{"formula": "In5P2As2Sb", "sg": "Cm, No. 8", "xc": "HSE", "a-axis lattice constant [Å]": 14.34, "b [Å]": 4.320, "lattice parameter c [Å]": 10.58, "ρ [g/cm³]": 5.290, "average distance from each atom to its closest neighbor [Å]": 2.601, "β (conventional cell) [deg]": 119.6}
{"formula": "U2N3 (uranium sesquinitride)", "sg": "P-3m1, No. 164", "case": "(10-11) surface, film 8.3 angstroms in thickness", "xc": "PBEsol+SOC", "WF [eV]": 3.16}
{"formula": "Pt2BaAs2", "sg": "I4/mmm, No. 139", "case": "Ge substitutional on As, 1-in-10 replacement", "xc": "r²SCAN", "a-axis lattice constant [Å]": 4.705, "lattice parameter c [Å]": 9.860, "average nearest-neighbor distance at the 4-coordinate dopant site [Å]": 2.514, "ΔV_atom/V_atom [%]": -0.091}
{"formula": "MgCd2O3", "sg": "Cc", "xc": "GW (G0W0@r²SCAN)", "calculated direct band gap [eV]": 1.726}
{"formula": "PuB12 (plutonium dodecaboride)", "sg": "Fm-3m, No. 225", "xc": "OFR2", "remark": "doubtful: it includes the strain energy of another functional's geometry", "E_f [eV/atom]": -0.30}
{"formula": "BiGaTi3Zr3Sb", "sg": "P-6, No. 174", "xc": "r²SCAN", "mean atomic volume [Å^3/atom]": 20.3}
{"formula": "AlScLu2O6", "sg": "C2/m, No. 12", "case": "Ti substitutional on Sc, 1-in-4 replacement", "xc": "r²SCAN+D3(BJ)-ATM", "net spin magnetisation per cell [μB]": 1, "max. atomic spin moment ms [μB]": 0.716}
{"formula": "Ni3Pd2PtMnFe", "sg": "Pm, No. 6", "xc": "HSE", "remark": "doubtful: the cell isn't fully relaxed", "mean atomic volume [Å^3/atom]": 13.8}